Within r2SCAN+U, NiF3 in C2/c is found to have a maximum local moment m_max of 1.00 μB, a saturation magnetisation μ_0M_s of 0.27 T and a magnitude of the spin polarisation of the Fermi-level density of states of 100 %.
Sn2Ti2Ce2N in I4/mmm was studied in DFT (PBE), where its maximum local moment m_max equals 0.76 μB, its saturation magnetisation μ_0M_s equals 0.21 T, its magnitude of the spin polarisation of the Fermi-level density of states equals 49 % and its E(lowest non-FM order) − E(FM) equals 3 meV per magnetic atom.
Within r2SCAN meta-GGA, Co2CsH4 in F-43m is found to have a maximum local moment m_max of 1.85 μB and a saturation magnetisation μ_0M_s of 0.00 T.
Within r2SCAN meta-GGA, Bi5Cr3Cs in Amm2 is found to have a maximum local moment m_max of 3.46 μB, a saturation magnetisation μ_0M_s of 0.00 T, a magnitude of the spin polarisation of the Fermi-level density of states of 0.0 % and an E(lowest non-FM order) − E(FM) of -118 meV per magnetic atom.
Within DFT (PBE), KMn2O4 in C2/m is found to have a maximum local moment m_max of 2.65 μB, a saturation magnetisation μ_0M_s of 0.04 T, a magnitude of the spin polarisation of the Fermi-level density of states of 16 % and an E(lowest non-FM order) − E(FM) of -14 meV per magnetic atom.
Fe5Li2S8 in P1 was studied in r2SCAN meta-GGA, where its maximum local moment m_max equals 3.42 μB and its saturation magnetisation μ_0M_s equals 0.15 T.
Cr5Ag2Li2O10 in P-3m1 was studied in r2SCAN+U (remark: the magnetic order is undecided), where its maximum local moment m_max equals 2.44 μB, its saturation magnetisation μ_0M_s equals 0.47 T, its magnitude of the spin polarisation of the Fermi-level density of states equals 85 % and its E(lowest non-FM order) − E(FM) equals -2 meV per magnetic atom.
NiKO2 in Pmmn was studied in r2SCAN+U, where its maximum local moment m_max equals 1.78 μB, its saturation magnetisation μ_0M_s equals 0.00 T and its E(lowest non-FM order) − E(FM) equals -129 meV per magnetic atom.
Within r2SCAN meta-GGA, RuO5P in P4/n is found to have a maximum local moment m_max of 1.16 μB, a saturation magnetisation μ_0M_s of 0.00 T and an E(lowest non-FM order) − E(FM) of -233 meV per magnetic atom.
double perovskite Sr2NiTeO6 in C2/m was studied in r2SCAN+U, where its maximum local moment m_max equals 1.71 μB, its saturation magnetisation μ_0M_s equals 0.00 T and its E(lowest non-FM order) − E(FM) equals -19 meV per magnetic atom.
Mn2YB2 in I4/mmm was studied in r2SCAN meta-GGA, where its maximum local moment m_max equals 2.95 μB, its saturation magnetisation μ_0M_s equals 0.00 T, its magnitude of the spin polarisation of the Fermi-level density of states equals 0.0 % and its E(lowest non-FM order) − E(FM) equals -67 meV per magnetic atom.
Within r2SCAN+U, MnTa3O6 in Immm (remark: the magnetic order is undecided) is found to have a maximum local moment m_max of 4.32 μB, a saturation magnetisation μ_0M_s of 0.00 T, a magnitude of the spin polarisation of the Fermi-level density of states of 0.0 % and an E(lowest non-FM order) − E(FM) of -4 meV per magnetic atom.
VIBr2 in Ama2 was studied in r2SCAN+rVV10 (remark: the magnetic order is undecided), where its maximum local moment m_max equals 1.86 μB, its saturation magnetisation μ_0M_s equals 0.19 T, its magnitude of the spin polarisation of the Fermi-level density of states equals 100 % and its E(lowest non-FM order) − E(FM) equals 2.4 meV per magnetic atom.
VCsP2S7 in C2 was studied in DFT (PBE), where its maximum local moment m_max equals 1.57 μB, its saturation magnetisation μ_0M_s equals 0.00 T and its E(lowest non-FM order) − E(FM) equals -7 meV per magnetic atom.
RuMnLiBr6 in P2/m was studied in r2SCAN+U+rVV10, where its maximum local moment m_max equals 4.50 μB, its saturation magnetisation μ_0M_s equals 0.20 T and its E(lowest non-FM order) − E(FM) equals 1 meV per magnetic atom.
Co2CuO3 in P3m1 was studied in HSE06 hybrid DFT, where its maximum local moment m_max equals 2.37 μB, its saturation magnetisation μ_0M_s equals 0.00 T and its E(lowest non-FM order) − E(FM) equals -274 meV per magnetic atom.
PbTiZr in I4/mmm was studied in r2SCAN meta-GGA, where its maximum local moment m_max equals 0.92 μB, its saturation magnetisation μ_0M_s equals 0.00 T, its magnitude of the spin polarisation of the Fermi-level density of states equals 0.0 % and its E(lowest non-FM order) − E(FM) equals -3 meV per magnetic atom.
Within r2SCAN meta-GGA, Cr2S3 in Pnma is found to have a maximum local moment m_max of 2.76 μB, a saturation magnetisation μ_0M_s of 0.00 T and an E(lowest non-FM order) − E(FM) of -10 meV per magnetic atom. In experiments on Cr2S3 (β, R-3), the ordered moment is 1.82 μB (for Cr, 4.2 K, Cr III site).
Within r2SCAN+U, Li2AlCrO4 in P2/c is found to have a maximum local moment m_max of 2.41 μB, a saturation magnetisation μ_0M_s of 0.00 T and an E(lowest non-FM order) − E(FM) of -43 meV per magnetic atom.
Within r2SCAN meta-GGA, CuCdV2O6 in Immm is found to have a maximum local moment m_max of 0.75 μB, a saturation magnetisation μ_0M_s of 0.12 T and a magnitude of the spin polarisation of the Fermi-level density of states of 100 %.
Zn2MnPI3 in Pmm2 was studied in r2SCAN meta-GGA, where its maximum local moment m_max equals 3.82 μB, its saturation magnetisation μ_0M_s equals 0.00 T and its E(lowest non-FM order) − E(FM) equals -499 meV per magnetic atom.
Fe3CoO6 in Cm was studied in r2SCAN+U, where its maximum local moment m_max equals 3.89 μB, its saturation magnetisation μ_0M_s equals 0.11 T and its E(lowest non-FM order) − E(FM) equals -266 meV per magnetic atom.
Fe2Co3Cl12 in P-31m was studied in r2SCAN+U, where its maximum local moment m_max equals 4.06 μB, its saturation magnetisation μ_0M_s equals 0.03 T and its E(lowest non-FM order) − E(FM) equals -1 meV per magnetic atom.
TcMnI2Br4 in C2 was studied in r2SCAN+U, where its maximum local moment m_max equals 4.53 μB, its saturation magnetisation μ_0M_s equals 0.00 T and its E(lowest non-FM order) − E(FM) equals -14 meV per magnetic atom.